First-principles data

crystal  space group  case  method  result
LiCa2ZnAsTe2  R3m, no. 160  -  DD-RSH-CAM with spin-orbit coupling  calculated energy gap 1.71 eV
Ta8MoN15(010) slab  C2/m, no. 12  -  DFT-r2SCAN  ionization potential 4.66 eV
PbSn3Nb4O12F4  P2/c, no. 13  -  r²SCAN+rVV10  average volume per atom 13.6 A^3/atom
Y6Ir17  P-6m2, no. 187  neutral vacant Ir site, Ir-rich chemical potentials  DFT-r2SCAN  energy of formation 0.45 eV
HfZrO4(011) slab  Pmma, no. 51  -  the study of adsorption in HSE06 (starting from r²SCAN's structures)  hybrid-DFT (HSE06) adsorption energy for *F 1.95 eV
Au7Hg  R-3m, no. 166  -  DFT-r2SCAN  calculated energy gap 0.00 eV
Y2Ni4Al3  Cmce  -  DFT-r2SCAN  volumetric mass density 5.81 g/cm^3; energy above the convex hull of competing phases 51 meV per atom; cohesive energy per atom 4.74 eV per atom; density of states at the Fermi energy 0.56 per eV per atom
YCo3B2(10-10) slab  P6/mmm, no. 191  -  DFT-r2SCAN  γ_surf 2.61 J m⁻²
Na2MnTeO6  P-31c, no. 163  -  DFT-HSE06  calculated Eg^dir 4.41 eV; calculated SOC-corrected band gap 4.39 eV
NiGa2  Fm-3m, no. 225  -  DFT-r2SCAN  magnetic moment 0.00 Bohr magnetons per atom
KSc3Zr2N6  P-3m1, no. 164  face: (0 1 4)  r²SCAN, with faces that a learned potential relaxed and DFT didn't  E_form of a 5 nm particle from MLFF-relaxed slabs not re-relaxed in DFT -1.711 eV per atom
Ba4Bi2Se  I-42d, no. 122  -  r²SCAN+rVV10  volumetric mass density 6.18 g/cm^3; energy above the convex hull of competing phases -3 meV per atom; cohesive energy per atom 3.90 eV per atom